First-principles data

According to ωB97X-D3(BJ), the reactant complex (RC) for Ti(CH3)Cl3 + HN(CH3)2 → Ti(N(CH3)2)Cl3 + CH4 (protolysis, gas phase) (singlet state) has a ΔS with respect to the free reactants at 298 K and 1 bar of -172.8 J/(mol K) and a total Hirshfeld charge of the reactant 1 fragment of -0.24 e.
According to PBEsol on r²SCAN+rVV10 geometries, a free-standing (111) film of 5 cation layers cut from polar orthorhombic (Pca21) HfO2 (polar axis c, with 1 × (O²⁻ added on the positive face and O²⁻ taken off on the negative face) per 45 Å² cell) (remark: not checked against measurements) has a vacuum level difference between the polar faces (positive minus negative) of 0.38 eV.
At the rev-vdW-DF2 level, the band of the O-H stretch of weakly hydrogen-bonded OH bonded to Si (the lower in wavenumber of 2 such; 2 modes per cell) at the reacting site before the step O-HfCl3* + Me2NNH2 → O-HfCl2(NHNMe2)* + HCl (earlier: HfCl4 binds at O-H and loses Cl as HCl) on hydroxylated (101) face of α-cristobalite SiO2 with 4.9 OH nm⁻² present as single silanols (1.6 nm² supercell) (remark: not checked against measurements) shows an out-of-plane IR intensity per cell of 39 km/mol.
At the r²SCAN ΔSCF on r²SCAN+rVV10 geometries level, an N atom (in C10H29N5Ta; bonded to 2 C and Ta, and to Si of the surface; N-C 1.48 to 1.49 Å, N-Ta 2.58 Å, N-surface Si 1.80 Å) of reacted Ta(NMe2)5 (split into C8H23N4Ta (on N and Si), H (on N) and C2H6N (on Si)) on bare β-Si3N4(0001) (coverage 0.67 per nm²) (remark: its lab check passed, but had no case like this; the surface is metastable, as it has a lower form; other products may be lower) shows a N 1s binding energy (referenced to the vacuum level of the adsorbate-free surface, calibrated to one measured line) of 404.87 eV, a XPS chemical shift of N 1s from the substrate component of 2.24 eV, an initial-state contribution to the N 1s core-level shift relative to the substrate peak of 2.11 eV and a core-hole screening contribution to the N 1s BE shift relative to the substrate signal of 0.13 eV.